First-principles data

* gas-phase dissociation RhCp(NCMe) → RhCp + MeCN, NCMe: acetonitrile: ωB97M-V//ωB97X-D3(BJ) (remark: not checked against measurements) bond dissociation energy at 0 K 1.31 eV
* ordered Hf$_{0.5}$Zr$_{0.5}$O$_2$ in Pc, monoclinic, nitrogen-scandium pair (N$_{O}$–Sc$_{Hf}$), polar orthorhombic polymorph, (001) planes occupied alternately by hafnium and zirconium, net charge +3, electron spin 1/2, at the oxygen position averaging 2.11 Å from 2 Hf and 1 Zr, symmetry close to C1: DD-PBE0 on HSE06 geometries net spin on all the Hf atoms 0.00 electrons, net spin on all the N atoms 0.56 electrons, net spin on all the O atoms 0.41 electrons, net spin on all the Sc atoms 0.01 electrons, net spin on all the Zr atoms 0.01 electrons
* BN, B PKA, hexagonal BN structure, atom with 3 N neighbours, 192 atoms at 0 K, lattice from r2SCAN+rVV10, recoil direction [0.37 -1 0.63 0.62] (58° from a bond), passing 0.6 Å from the N atom 4.1 Å along the path, one run with a 39.1 eV recoil: r2SCAN molecular dynamics potential energy over the perfect crystal's (at 2.13 fs) 3.64 eV, potential energy over the perfect crystal's (at 2.99 fs) 5.69 eV, potential energy over the perfect crystal's (at 4.8 fs) 9.14 eV, potential energy over the perfect crystal's (at 6.71 fs) 12.33 eV, potential energy over the perfect crystal's (at 10.36 fs) 16.70 eV, potential energy over the perfect crystal's (at 14.99 fs) 24.25 eV
* bare bixbyite In2O3(111), surface In atom (bonded to 5 O, and to O of the adsorbate; 1.2 Å below the adsorbate-free surface's top heavy atom; one of 2 alike) beside intact adsorbed hexafluoroacetylacetone (enol), coverage 0.56 per nm²: r2SCAN ΔSCF on r2SCAN+rVV10 geometries (remark: its lab check passed, but had no case like this) core-level In 3d5/2 binding-energy shift (relative to the substrate's own line) 0.14 eV, initial-state part of the In 3d5/2 shift (relative to the substrate's own line) 0.05 eV, final-state (screening) part of the In 3d5/2 shift (relative to the substrate's own line) 0.09 eV
* adsorbate-free Cu(111), band of the skeletal bend at N bonded to two C and two Cu (mixed with the antisymmetric Cu-N stretch of N bonded to two C and two Cu; the lower in wavenumber of 2 such; one mode per cell) at the reacting site after the step SiMe3(NMe2) → SiMe3* + NMe2*, 0.9 nm² per periodic cell: r2SCAN+rVV10 (remark: the product may have lower forms) share of the named motion in the band 39 %
* clean (001) surface of silicon with 2×1 periodicity, reaction Ge2H6(g) → Ge2H5* + H* (dissociative adsorption) at neighbouring atoms of two dimers in one row (bare Ge and bare Ge), in-plane supercell area 2.36 nm²: transition-state theory on HSE06-D3(BJ)//r2SCAN+rVV10 (remark: r2SCAN+rVV10 missed its lab check on barriers) log10 of the rate constant of crossing the barrier in s⁻¹ (from the adsorbed state, 400 °C) 7.9, log10 of the rate constant of crossing the barrier in s⁻¹ (from the adsorbed state, 600 °C) 8.6
* reaction Ru(CH2CHCHCH2)(PhEt)* → Ru(cyclo[C(CH2CH2)CHCHCHCHCH])(CH2CHCHCH2)* + H* on Ru(10-15) precovered with 5.9 CO per nm², 1.69 nm² cell, PhEt: ethylbenzene: RPBE//rev-vdW-DF2 (remark: any barrier to entering the layer is left out) energy of the transition state relative to the gas-phase reactant 1.70 eV
* a-Ga-Zn-O (cation ratio Ga:Zn = 1:5), Zn atom (bonded to 4 O; 3.50 Å from the defect) at interstitial H (charge +1; as a hydroxyl; nearest metals Ga at 2.5 Å, Zn at 2.6 Å, Zn at 2.9 Å, Zn at 2.9 Å and Zn at 3.0 Å): LAK on r2SCAN geometries (remark: such values missed their lab check; a learned potential made the glass) quadrupole coupling C_Q of ⁶⁷Zn -13.3 MHz
* one Ga atom on free-standing monolayer 1H-WS2 with O in place of one S of the upper face: HSE06+rVV10 on r2SCAN+rVV10 geometries (remark: not checked against measurements) barrier to pass through the sheet from where it lands (from above) 5.74 eV, barrier to pass through the sheet from where it lands (from below) 5.35 eV
* diamond cubic Si, tellurium-zinc pair (Te$_{Si}$–Zn$_{Si}$), charge +1, spin 1/2, about Cs symmetry, nucleus: Zn with 3 Si at 2.32 to 2.39 Å and 1 Te at 2.69 Å, part of the defect, 2.39 Å from the atom with the most spin: HSE06 hybrid DFT (remark: probably depends on the cell's size; the sign means little, as η is near 1) quadrupole coupling eQVzz/h of ⁶⁷Zn -37.2 MHz, field-gradient asymmetry η 0.90
* splitting of the silicon model compound SiF$_3$-SiH$_2$OH at the Si-Si bond by HF in water, extra explicit waters: 3, etchant: 1 M, mechanism: associative: PBE0-D3(BJ)/SMD//B3LYP-D4 (remark: this method missed its lab check) Gibbs energy of the reactant complex relative to the separated reactants (25 °C) 18.1 kJ/mol, Gibbs energy of the first transition state relative to the separated reactants (Si-F forms, Si-O forms and H transfer, 25 °C) 58.7 kJ/mol, Gibbs energy of the intermediate relative to the separated reactants (adduct, 25 °C) 38.1 kJ/mol, Gibbs energy of the second transition state relative to the separated reactants (Si-Si breaks and 3 H transfers, 25 °C) 98.7 kJ/mol, Gibbs energy of the product complex relative to the separated reactants (25 °C) -104.8 kJ/mol
* a-Ga-Zn-O (cation ratio Ga:Zn = 5:1), O atom (bonded to 3 Ga; 3.07 Å from the defect) at an O vacancy holding one H (charge +1; as H on metal; the missing O was bonded to 3 Ga; nearest metals Ga at 1.9 Å, Ga at 2.0 Å, Ga at 2.1 Å, Ga at 3.0 Å and Ga at 3.5 Å): r2SCAN meta-GGA (remark: such values missed their lab check; a learned potential made the glass) quadrupole coupling C_Q of ¹⁷O 2.32 MHz, field-gradient asymmetry η 0.55